{"compound": "monoclinic Ca₂CmNbO₆", "space_group": "Pc, no. 7", "method": "HSE06 hybrid DFT", "calculated lowest direct bandgap [eV]": 5.06, "calculated SOC-corrected band gap [eV]": 4.34}
{"compound": "monoclinic Hg1 P2", "space_group": "C2/m, no. 12", "method": "r2SCAN+rVV10", "D(E_F) with spin-orbit interaction [per eV per atom]": 0.15}
{"compound": "MgTa4Se8", "space_group": "C2/m", "method": "r2SCAN meta-GGA", "5d orbital population per Ta atom (occupied states)": 3.9, "occupied Ta 5d band center relative to the valence band maximum [eV]": -2.85, "4p orbital population per Se atom (occupied states)": 4.5, "occupied Se 4p band center relative to the valence band maximum [eV]": -3.31}
{"compound": "tetragonal Ag2 In2 Sr1", "space_group": "I4/mmm, no. 139", "method": "r2SCAN meta-GGA", "imaginary part of the dielectric constant due to interband transitions at 3 eV": 7.5, "imaginary part of the dielectric constant due to interband transitions at 5 eV": 4.4}
{"compound": "Sr2OsO5", "space_group": "Pnma", "method": "r2SCAN meta-GGA", "elastic stiffness C44 [GPa]": 62.3, "elastic stiffness C55 [GPa]": 59.0, "elastic stiffness C66 [GPa]": 55.4}
{"compound": "CaLa3As4", "space_group": "Pm-3m", "method": "r2SCAN+rVV10", "Ca 3d contribution to N(E_F) in states per eV per Ca atom": 0.18, "La 5d contribution to N(E_F) in states per eV per La atom": 0.23, "La 4f contribution to N(E_F) in states per eV per La atom": 0.12, "As 4s contribution to N(E_F) in states per eV per As atom": 0.003, "As 4p contribution to N(E_F) in states per eV per As atom": 0.96}
{"compound": "tetragonal Ca2 Ga4 Ir3 Ru1", "space_group": "P-4m2, no. 115", "method": "r2SCAN meta-GGA", "electronic DOS at the Fermi energy [per eV per atom]": 0.45}
{"compound": "cubic inverse perovskite Ca₃GeO", "method": "r2SCAN meta-GGA", "calcium electric field gradient (V_zz) [×10²¹ V/m²]": -3.90, "asymmetry parameter η of the Ca EFG tensor": 0.00, "abs(C_Q) for Ca [MHz]": 3.85, "highest zero-field quadrupole resonance frequency of the Ca nuclei [MHz]": 0.825, "germanium electric field gradient (V_zz) [×10²¹ V/m²]": 0.00, "oxygen electric field gradient (V_zz) [×10²¹ V/m²]": 0.00}
{"compound": "cubic dicalcium nitride", "space_group": "Fd-3m, no. 227", "method": "r2SCAN meta-GGA", "number of interstitial electrons per formula unit": 0.52}
{"compound": "orthorhombic Ag2 Ba1 S2 Se2 Si1", "space_group": "Fmm2, no. 42", "method": "r2SCAN meta-GGA", "E_g (r2SCAN, no SOC) [eV]": 1.05}
{"compound": "triclinic K1 Mn1 Se2", "space_group": "P-1, no. 2", "method": "r2SCAN+rVV10 shifted to the HSE06 gap", "long-wavelength limit of the optical refractive index n_∞": 2.58, "electronic part of the relative permittivity (ε_el)": 6.67, "589 nm refractive index": 2.56, "birefringence in the long-wavelength limit": 0.641, "birefringence at 589 nm": 0.899, "photon energy hν at the 1 per micron onset of direct absorption [eV]": 1.10}
{"compound": "Li2AgPaS4", "space_group": "P2/m", "method": "r2SCAN meta-GGA", "silver electric field gradient (V_zz) [×10²¹ V/m²]": -1.69, "asymmetry parameter η of the Ag EFG tensor": 0.39}